DFT results

formula; symmetry; case; method; result; expt.
Sc2In2Sb3F3; C2; -; PET-MAD-S 1.6+D3(BJ) (machine-learned potential); "shear modulus (Hill average) 9.80 GPa; Young's modulus (Hill average) 27.22 GPa; Poisson's ratio (Hill average) 0.388; longitudinal speed of sound in a polycrystal 3.295 km/s; transverse speed of sound in a polycrystal 1.407 km/s; elastic Debye temperature 162.2 K"; -
Y3Cu4Al2; C2/m; -; PET-OMat-S (machine-learned potential); "shear modulus (Hill average) 26.96 GPa; Young's modulus (Hill average) 72.52 GPa; Poisson's ratio (Hill average) 0.345; longitudinal speed of sound in a polycrystal 4.541 km/s; transverse speed of sound in a polycrystal 2.208 km/s; elastic Debye temperature 275.9 K"; -
Mg2SnHgSe4; C2/m; -; PET-OMat-S+D3(BJ) (machine-learned potential); "shear modulus (Hill average) 30.15 GPa; Young's modulus (Hill average) 77.94 GPa; Poisson's ratio (Hill average) 0.292; longitudinal speed of sound in a polycrystal 4.050 km/s; transverse speed of sound in a polycrystal 2.193 km/s; elastic Debye temperature 257.6 K"; -
magnesium oxide; -; -; SevenNet-l3i5 (machine-learned potential); "shear modulus (Hill average) 99.48 GPa; Young's modulus (Hill average) 239.4 GPa; elastic constant C11 240.3 GPa; elastic constant C12 81.47 GPa; elastic constant C44 115.6 GPa; Poisson's ratio (Hill average) 0.203"; shear modulus 130 GPa (rock salt, 293 K), Young's modulus 310 GPa (NaCl type, polycrystal), C11 289 GPa (single crystal, 293 K), C12 93 GPa (cubic), C44 160 GPa, Poisson's ratio 0.18 (298 K)
Cu2HgAl2S5; Cm; -; MACE-MPA-0 (machine-learned potential); "shear modulus (Hill average) 24.55 GPa; Young's modulus (Hill average) 65.61 GPa; Poisson's ratio (Hill average) 0.336; longitudinal speed of sound in a polycrystal 4.741 km/s; transverse speed of sound in a polycrystal 2.354 km/s; elastic Debye temperature 288.3 K"; -
Rb2Cd2AsBi; P4mm; -; GGA-PBEsol; "shear modulus (Hill average) 12.40 GPa; Young's modulus (Hill average) 31.34 GPa; elastic constant C11 49.26 GPa; elastic constant C12 11.40 GPa; elastic constant C13 13.10 GPa; elastic constant C33 29.66 GPa"; -
EuAg2GeSi; I4mm; -; PET-OMat-S (machine-learned potential); "shear modulus (Hill average) 37.00 GPa; Young's modulus (Hill average) 94.13 GPa; elastic constant C11 114.8 GPa; elastic constant C12 30.66 GPa; elastic constant C13 54.49 GPa; elastic constant C33 113.9 GPa"; -
PbPtO4; P2/m; same cell size and shape as SnPtO4; SevenNet-l3i5 (machine-learned potential); "shear modulus (Hill average) 51.56 GPa; Young's modulus (Hill average) 141.5 GPa; Poisson's ratio (Hill average) 0.372; longitudinal speed of sound in a polycrystal 4.863 km/s; transverse speed of sound in a polycrystal 2.192 km/s; elastic Debye temperature 321.2 K"; -